Calculated properties

crystal, system, functional, remark, result
"Ca adatom on free-standing 1L 1H-MoSe2 with a V_Mo + 3V_Se defect complex of adjacent sites, cut from the upper face", -, RPBE on r2SCAN+rVV10 geometries, the same calculation in r2SCAN+rVV10 missed its lab check; the saddle is unconfirmed, ETS − E_free atom for penetration through the sheet -2.34 eV; energy at the through-sheet saddle point with respect to an adatom on the defect-free sheet -1.90 eV
interstitial hydrogen near the interface between amorphous La2O3 and the underlying amorphous SiO2, "distance to interface 2 = 1.8 Å, in a-La2O3, CN(O) = 1 at q = +1, CN(La) = 3 at q = -1, EF - E_VBM(a-La2O3) = 0, μ referenced to H2 molecules", hybrid DFT (HSE06), one site in one model; not checked against measurements, ΔHf (q = -1) 2.94 eV